According to LDA, ordered Al0.5Ga0.5As (Pmc2_1, No. 26) has a volume of 22 Å³ per atom.